At the r²SCAN level, lithium palladium oxide (Li₂PdO₂) (Immm, no. 71) (at 600 K) shows a frequency below which heat is carried (50%) of 94 cm-1 and a frequency below which heat is carried (90%) of 236 cm-1. According to r²SCAN, cubic Zn₂Ti₃O₈ (at 300 K) has a frequency below which heat is carried (50%) of 44 cm-1 and a frequency below which heat is carried (90%) of 83 cm-1. At the r²SCAN+rVV10 level, yttrium bismuth sulfide (YBiS₃) (P2₁/m, no. 11) (at 600 K) shows a frequency below which heat is carried (50%) of 34 cm-1 and a frequency below which heat is carried (90%) of 98 cm-1. According to r²SCAN, beta-LaSc₃(BO₃)₄ (at 300 K) has a frequency below which heat is carried (50%) of 102 cm-1 and a frequency below which heat is carried (90%) of 282 cm-1. At the r²SCAN+rVV10 level, barium gold phosphide (Ba₂AuP) (Fm3̄m, no. 225) (at 300 K) shows a frequency below which heat is carried (50%) of 59 cm-1 and a frequency below which heat is carried (90%) of 106 cm-1. At the r²SCAN+rVV10 level, Ca3Bi2 (P-3m1) (at 600 K) shows a frequency below which heat is carried (50%) of 27 cm-1 and a frequency below which heat is carried (90%) of 69 cm-1. At the r²SCAN+U level, MgCoF4 (I41md) (at 300 K) shows a frequency below which heat is carried (50%) of 93 cm-1 and a frequency below which heat is carried (90%) of 237 cm-1. According to r²SCAN+U, calcium cobalt fluoride (CaCoF₆) (R3̄, no. 148) (at 300 K) has a frequency below which heat is carried (50%) of 40 cm-1 and a frequency below which heat is carried (90%) of 224 cm-1. At the r²SCAN level, Ti₃O₃N₂ (Cm, no. 8) (at 300 K) shows a frequency below which heat is carried (50%) of 77 cm-1 and a frequency below which heat is carried (90%) of 226 cm-1. According to r²SCAN, silver zinc indium sulfide (Ag₂ZnIn₂S₅) (Cm, no. 8) (at 300 K) has a frequency below which heat is carried (50%) of 31 cm-1 and a frequency below which heat is carried (90%) of 107 cm-1. According to r²SCAN, rock salt HoN (at 600 K) has a frequency below which heat is carried (50%) of 116 cm-1 and a frequency below which heat is carried (90%) of 346 cm-1. According to r²SCAN, Mg₄NF₅ (C2/m, no. 12) (at 300 K) has a frequency below which heat is carried (50%) of 117 cm-1 and a frequency below which heat is carried (90%) of 427 cm-1. At the r²SCAN level, BaZn(CN2)2 (Pbca) (at 300 K) shows a frequency below which heat is carried (50%) of 31 cm-1 and a frequency below which heat is carried (90%) of 73 cm-1. According to r²SCAN, Ti₂GeSi₃ (C222₁, no. 20) (at 300 K) has a frequency below which heat is carried (50%) of 80 cm-1 and a frequency below which heat is carried (90%) of 223 cm-1. At the r²SCAN level, potassium praseodymium oxide (KPrO₂) (R3̄m, no. 166) (at 300 K) shows a frequency below which heat is carried (50%) of 77 cm-1 and a frequency below which heat is carried (90%) of 160 cm-1. According to r²SCAN, calcium bismuth oxide (Ca₄Bi₂O₉) (P3̄c1, no. 165) (at 600 K) has a frequency below which heat is carried (50%) of 53 cm-1 and a frequency below which heat is carried (90%) of 158 cm-1. According to r²SCAN, CdGa₄P₄S (R3m, no. 160) (at 300 K) has a frequency below which heat is carried (50%) of 74 cm-1 and a frequency below which heat is carried (90%) of 123 cm-1. At the r²SCAN level, strontium calcium rhodium oxide (Sr₂CaRhO₆) (P2₁/c, no. 14) (at 600 K) shows a frequency below which heat is carried (50%) of 53 cm-1 and a frequency below which heat is carried (90%) of 246 cm-1. According to r²SCAN, tantalum germanide (Ta₅Ge₃) (I4/mcm, no. 140) (at 300 K) has a frequency below which heat is carried (50%) of 68 cm-1 and a frequency below which heat is carried (90%) of 165 cm-1. At the r²SCAN+rVV10 level, lanthanum aluminum sulfide (La₃AlS₆) (Cmc2₁, no. 36) (at 600 K) shows a frequency below which heat is carried (50%) of 38 cm-1 and a frequency below which heat is carried (90%) of 89 cm-1. According to r²SCAN+U+rVV10, γ-FeO(OH) (Cmc21) (at 300 K) has a frequency below which heat is carried (50%) of 76 cm-1 and a frequency below which heat is carried (90%) of 232 cm-1. At the r²SCAN+rVV10 level, lanthanum yttrium sulfide (La₃YS₆) (R3̄, no. 148) (at 300 K) shows a frequency below which heat is carried (50%) of 36 cm-1 and a frequency below which heat is carried (90%) of 93 cm-1. According to r²SCAN+rVV10, scandium aluminum selenide (ScAlSe₃) (Pnma, no. 62) (at 300 K) has a frequency below which heat is carried (50%) of 40 cm-1 and a frequency below which heat is carried (90%) of 99 cm-1. According to r²SCAN, dysprosium tungsten boride (DyWB₄) (Pbam, no. 55) (at 300 K) has a frequency below which heat is carried (50%) of 86 cm-1 and a frequency below which heat is carried (90%) of 136 cm-1. At the r²SCAN level, molybdenum boride (Mo₃B₂) (P4/mbm, no. 127) (at 300 K) shows a frequency below which heat is carried (50%) of 127 cm-1 and a frequency below which heat is carried (90%) of 191 cm-1. At the r²SCAN+rVV10 level, lutetium magnesium selenide (Lu₂MgSe₄) (Fd3̄m, no. 227) (at 600 K) shows a frequency below which heat is carried (50%) of 29 cm-1 and a frequency below which heat is carried (90%) of 74 cm-1. At the r²SCAN level, RbGdO2 (R-3m) (at 600 K) shows a frequency below which heat is carried (50%) of 80 cm-1 and a frequency below which heat is carried (90%) of 169 cm-1. At the r²SCAN+U level, calcium magnesium nickel oxide (CaMg₁₄NiO₁₆) (Pmmm, no. 47) (at 600 K) shows a frequency below which heat is carried (50%) of 87 cm-1 and a frequency below which heat is carried (90%) of 268 cm-1. At the r²SCAN+rVV10 level, MnOSe (Pnma, no. 62) (at 600 K) shows a frequency below which heat is carried (50%) of 68 cm-1 and a frequency below which heat is carried (90%) of 135 cm-1. According to r²SCAN+rVV10, W₂SeS₃ (Pm, no. 6) (at 300 K) has a frequency below which heat is carried (50%) of 77 cm-1 and a frequency below which heat is carried (90%) of 124 cm-1. According to r²SCAN, As2O5 (P212121) (at 300 K) has a frequency below which heat is carried (50%) of 84 cm-1 and a frequency below which heat is carried (90%) of 207 cm-1. According to r²SCAN, potassium scandium oxide (KScO₂) (R3̄m, no. 166) (at 300 K) has a frequency below which heat is carried (50%) of 116 cm-1 and a frequency below which heat is carried (90%) of 286 cm-1.